SiMe3(OH) adsorbed on amorphous Al2O3 with 7.2 OH per nm² (coverage 0.90 per nm², intact) was studied in ωB97M-V//r2SCAN+rVV10 (remark: not checked against measurements; one small patch, and a learned potential made the glass; the surface is metastable, as it has a lower form), where its adsorption energy, defined as E(adsorbate/surface) − E(surface) − E(free adsorbate) equals -1.30 eV.
atomic H adsorbed on Si(111), with one OH on each top Si atom (coverage 0.87 per nm²) was studied in RPBE-D3//r2SCAN+rVV10 (remark: not checked against measurements; an idealized termination; a bond of the surface opens), where its adsorption energy, defined as E(adsorbate/surface) − E(surface) − E(free adsorbate) equals -1.09 eV and its adsorption energy using one-half the total energy of free H₂ as the zero equals 1.20 eV.
Within rev-vdW-DF2, cyclo[C(CHCH3)CHCHCHCH] adsorbed on Si-terminated CoSi2(111) precovered with 16.1 Si per nm² (1.49 nm² cell) (remark: this method missed its lab check on clean surfaces) is found to have an energy of adsorption (negative = exothermic) of -2.03 eV.
Within HSE06-D3//r2SCAN+rVV10, HfCp(NMe2)3 adsorbed on amorphous SiO2 with 4.1 OH per nm² (coverage 0.69 per nm², intact) (remark: the same calculation in r2SCAN+rVV10 missed its lab check; one small patch, and a learned potential made the glass; the surface is metastable, as it has a lower form; at best metastable, as a reacted form is lower in r2SCAN+rVV10) is found to have an adsorption energy, defined as E(adsorbate/surface) − E(surface) − E(free adsorbate) of -1.33 eV.
Within HSE06-D3//r2SCAN+rVV10, atomic F adsorbed on chlorinated monoclinic HfO2(-111), with 2.3 terminal Cl and 6.9 bridging Cl per nm² (coverage 0.76 per nm²) (remark: not checked against measurements) is found to have an adsorption energy, defined as E(adsorbate/surface) − E(surface) − E(free adsorbate) of -2.80 eV and an adsorption energy using one-half the total energy of free F₂ as the zero of -2.03 eV.
HF adsorbed on fluorinated bixbyite Y2O3(111), with 3.1 bridging F per nm² (coverage 0.52 per nm², intact) was studied in r2SCAN+rVV10 (remark: not checked against measurements; at best metastable, as a reacted form is lower in r2SCAN+rVV10), where its adsorption energy, defined as E(adsorbate/surface) − E(surface) − E(free adsorbate) equals -1.13 eV.
Within rev-vdW-DF2//r2SCAN+rVV10, atomic F on the (101̄0) surface of GaN whose topmost Ga and N atoms each carry one NH₂ and one H, respectively (coverage 1.01 per nm²) (remark: not checked against measurements; at best metastable, as a reacted form is lower in r2SCAN+rVV10) is found to have an adsorption energy, defined as E(adsorbate/surface) − E(surface) − E(free adsorbate) of -2.71 eV and an adsorption energy using one-half the total energy of free F₂ as the zero of -1.53 eV.
Within ωB97M-V//r2SCAN+rVV10, hexafluoroacetylacetone (enol) adsorbed on β-Si3N4(0001) with 6.0 NH2 and 6.0 NH per nm² (coverage 0.67 per nm², intact) (remark: not checked against measurements; at best metastable, as a reacted form is lower in r2SCAN+rVV10) is found to have an adsorption energy, defined as E(adsorbate/surface) − E(surface) − E(free adsorbate) of -0.63 eV.
Within optB88-vdW//rev-vdW-DF2, the cyclo-CH₂CH₂CH₂CH₂CH₂ adsorption structure on Mo(110) (remark: the same calculation in rev-vdW-DF2 missed its lab check) is found to have an energy of adsorption (negative = exothermic) of -0.63 eV and a formation energy referenced to gas-phase CH₄ and H₂ of 2.84 eV.
Within optB88-vdW//rev-vdW-DF2, the N₂H₄ adsorbate on Ru(0001) precovered with acetylacetonate (acac) at an areal density of 1.9 nm⁻² (1.59 nm² cell, acac: acetylacetonate) (remark: the same calculation in rev-vdW-DF2 missed its lab check on clean surfaces) is found to have an energy of adsorption (negative = exothermic) of -2.31 eV.
Within optB88-vdW//rev-vdW-DF2, MoOCl3 adsorbed on Si-terminated hexagonal MoSi2(10-11) (remark: the same calculation in rev-vdW-DF2 missed its lab check; some starts fell apart, so it may be short-lived) is found to have an energy of adsorption (negative = exothermic) of -3.17 eV and an energy of formation from Mo(s), HCl(g), H₂O(g) and H₂(g) of -3.92 eV.